Computed values

Within PBEsol ΔSCF on r2SCAN+rVV10 geometries, an In atom (in C2H6In; bonded to 2 C, and to 2 O of the surface) of the adsorbed product of the step O-H* + InMe3 → O-InMe2* + CH4 on hydroxylated m-HfO2(-111) with 2.3 terminal OH, 2.3 bridging OH and 2.3 H2O per nm² (surface concentration Γ = 0.76 nm⁻²) (remark: its lab check passed, but had no case like this; its calibration, in a metal, may not carry over; the product may have lower forms) is found to have a binding energy Eb of the indium 3d5/2 level with respect to the vacuum level of the surface without adsorbates (calibrated to one measured line) of 449.38 eV.
An In atom (bonded to 3 C, and to O of the surface) of intact adsorbed InMe3 on (10-10)-oriented AlN whose outermost Al atoms each carry one OH and whose outermost N atoms each carry one H (surface concentration Γ = 1.08 nm⁻²) was studied in HSE06 ΔSCF on r2SCAN+rVV10 geometries (remark: its lab check passed, but had no case like this; the surface is metastable, as it has a lower form; its calibration, in a metal, may not carry over), where its binding energy Eb of the indium 3d5/2 level with respect to the vacuum level of the surface without adsorbates (calibrated to one measured line) equals 448.59 eV.
A surface In atom (bonded to 5 O, and to O of the adsorbate; 1.5 Å below the adsorbate-free surface's top heavy atom; one of 2 alike) beside reacted HCOOH (split into CHO2 (on In) and H (on O)) on fluorinated bixbyite In2O3(111) slab with 3.4 bridge-site F atoms per nm² of surface (surface concentration Γ = 0.56 nm⁻²) was studied in r2SCAN ΔSCF on r2SCAN+rVV10 geometries (remark: its lab check passed, but had no case like this; its calibration, in a metal, may not carry over; other products may be lower), where its binding energy Eb of the indium 3d5/2 level with respect to the vacuum level of the surface without adsorbates (calibrated to one measured line) equals 450.17 eV.
A surface In atom (bonded to 3 P, and to As of the adsorbate; 0.5 Å below the adsorbate-free surface's top heavy atom) beside intact adsorbed AsH3 on bare InP (110) substrate (surface concentration Γ = 0.68 nm⁻²) was studied in PBEsol ΔSCF on r2SCAN+rVV10 geometries (remark: its lab check passed, but had no case like this; its calibration, in a metal, may not carry over), where its binding energy Eb of the indium 3d5/2 level with respect to the vacuum level of the surface without adsorbates (calibrated to one measured line) equals 449.26 eV.
Within PBEsol ΔSCF on r2SCAN+rVV10 geometries, a surface In atom (bonded to 3 O, and to N of the adsorbate; 1.0 Å below the adsorbate-free surface's top heavy atom) beside the adsorbed product of the step Hf(NMe2)3* → Hf(NMe2)2* + NMe2* (earlier: Hf(NMe2)4 dissociates at its bond to NMe2) on bare a-InGaZnO4 (surface concentration Γ = 0.86 nm⁻²) (remark: its lab check passed, but had no case like this; one small patch, and a learned potential made the glass; its calibration, in a metal, may not carry over; the product may have lower forms) is found to have a binding energy Eb of the indium 3d5/2 level with respect to the vacuum level of the surface without adsorbates (calibrated to one measured line) of 450.18 eV.
Within PBEsol ΔSCF on r2SCAN+rVV10 geometries, an In atom (in C2H6In; bonded to 2 C, and to N and Ti of the surface) of the adsorbed product of the step InMe3 → InMe2* + Me* on bare TiN(100) (coverage 0.86 per nm²) (remark: its lab check passed, but had no case like this; its calibration, in a metal, may not carry over; the product may have lower forms) is found to have a BE(In 3d5/2) relative to the Fermi edge with single-line experimental calibration of 443.67 eV.
Within r2SCAN ΔSCF on r2SCAN+rVV10 geometries, an In atom (in CH3In; bonded to C, and to 3 Ta of the surface) of reacted InMe3 (split into CH3In (on Ta) and 2 × CH3 (on Ta)) on bare Ta(110) slab (surface concentration Γ = 0.81 nm⁻²) (remark: its lab check passed, but had no case like this; its calibration, in a metal, may not carry over; other products may be lower) is found to have a BE(In 3d5/2) relative to the Fermi edge with single-line experimental calibration of 443.69 eV.
A surface In atom (bonded to 3 As, and to C of the adsorbate; 0.1 Å below the adsorbate-free surface's top heavy atom) beside the adsorbed product of the step AlMe3 → AlMe2* + Me* on bare InAs(110) (coverage 0.64 per nm²) was studied in r2SCAN ΔSCF on r2SCAN+rVV10 geometries (remark: its lab check passed, but had no case like this; its calibration, in a metal, may not carry over; the product may have lower forms), where its binding energy Eb of the indium 3d5/2 level with respect to the vacuum level of the surface without adsorbates (calibrated to one measured line) equals 448.76 eV.